First-principles data

We ran hybrid DFT (HSE06) on Cu2HgSiSTe2Se in Cm (+1.2% shear strain between [001] and [010]) and found that its calculated E_gap is 1.09 eV.

When intermetallic NiGaSn in F-43m, No. 216 is calculated with PBEsol+DMFT, the calculated E_gap is 0.00 eV.

We ran hybrid DFT (HSE06) on intermetallic Zn3Ag in P-6m2, No. 187 and found that its calculated E_gap is 0.00 eV. In the lab, Ag0.25Zn0.75 (alloy, P63/mmc) shows a band gap of 0 eV (a metal, no gap).

When As2In5N2P in R3m, No. 160 ((0001) in-plane biaxial strain of +2.4%) is calculated with hybrid DFT (HSE06), the calculated E_gap is 0.00 eV.

When Ta4NbW in C2/m is calculated with hybrid DFT (HSE06), the calculated E_gap is 0.00 eV.

When AsCdPSn in I2_12_12_1, No. 24 (ε_biax = +2% in the (100) plane, all other strains zero) is calculated with hybrid DFT (HSE06), the calculated E_gap is 0.53 eV.

We ran r2SCANh on the lithium beryllium phosphide LiBeP in R-3m, No. 166 and found that its calculated E_gap is 1.86 eV.

When intermetallic TiTaCu in P4/nmm, No. 129 (using the TiWCu cell parameters) is calculated with WC, the calculated E_gap is 0.00 eV.

We ran r2SCAN+D3(BJ) on the magnesium zinc telluride MgZn2Te3 in P-4m2, No. 115 and found that its calculated E_gap is 2.13 eV.

We ran HSE06+D3(BJ) on CdNSe3 in R-3 and found that its calculated E_gap is 0.00 eV.

When S4Te2Zr3 in P3m1, No. 156 is calculated with hybrid DFT (HSE06), the calculated E_gap is 0.00 eV.

When As3GaP2Sb4 in Imm2, No. 44 is calculated with DFT-PBEsol, the calculated E_gap is 0.00 eV.

We ran DD-PBE0 on CuAu-I Ga0.5Al0.5As (at 4 GPa) and found that its calculated E_gap is 1.76 eV.

We ran hybrid DFT (HSE06) on BNbO4 in I-4, No. 82 (using the BVO4 cell parameters) and found that its calculated E_gap is 6.02 eV.

We ran DFT (LDA) on the zirconium tantalum nitride Zr2TaN3 in Immm, No. 71 (using the Zr2VN3 cell parameters) and found that its calculated E_gap is 0.00 eV.

When the copper magnesium oxide Cu2MgO4 in I4_1/amd, No. 141 is calculated with B3LYP+SOC, the calculated E_gap is 2.70 eV.

We ran hybrid DFT (HSE06) on B2BaO3S3Zr in P1, No. 1 and found that its calculated E_gap is 3.37 eV.

We ran rSCAN on CrMo2S2Se4 in P3m1, No. 156 ((0001) in-plane biaxial strain of -1%) (remark: not the ground state; doubtful) and found that its calculated E_gap is 0.00 eV.

We ran DD-RSH-CAM on ordered WSe0.25Te1.75 in Cm, No. 8 (uniaxial strain ε = +1.6% along [001]) and found that its calculated E_gap is 1.06 eV.

We ran hybrid DFT (HSE06) on intermetallic MgMn2Au2Sn in Imm2, No. 44 (remark: not the ground state; doubtful: it relaxed to a cell whose proportions differ from the given one's by over 8%) and found that its calculated E_gap is 0.00 eV.

We ran DFT-PBEsol on the barium bismuth oxide Ba2Bi2O5 in P2_1/c, No. 14 and found that its calculated E_gap is 1.93 eV.

We ran HISS on intermetallic K2LiBi in Cmcm, No. 63 and found that its calculated E_gap is 1.02 eV.

When the gadolinium vanadium oxide GdVO4 in P4/nbm, No. 125 is calculated with hybrid DFT (HSE06), the calculated E_gap is 3.84 eV.

We ran GLLB-SC on anatase HfO2 (uniaxial strain ε = -2% along [001]) and found that its calculated E_gap is 7.49 eV. Measurements on unstrained HfO2 (phase not stated) find a band gap of 5.8 eV (approximate).

When RbC2O2 in C2/m is calculated with DFT-PBEsol, the calculated E_gap is 2.64 eV.

When Ga2AlP3 in I-4m2 (at 1.5 GPa) is calculated with DFT (r2SCAN), the calculated E_gap is 1.87 eV.

We ran DFT (LDA) on intermetallic AgCu2Sn in Amm2, No. 38 and found that its calculated E_gap is 0.00 eV.

We ran HSEsol on Se4SnTe4W3 in Pmm2, No. 25 and found that its calculated E_gap is 0.00 eV.

When AlCuInLiTe4 in I-4, No. 82 is calculated with DFT-PBEsol, the calculated E_gap is 1.16 eV.

We ran hybrid DFT (HSE06) on MgS2Se2Zn3 in C2, No. 5 and found that its calculated E_gap is 3.09 eV.

We ran DD-r2SCANH on InAl3N4 in R3m and found that its calculated E_gap is 3.02 eV.

We ran DD-r2SCANH+SOC on CaYLiS3 in C2/m and found that its calculated E_gap is 3.04 eV.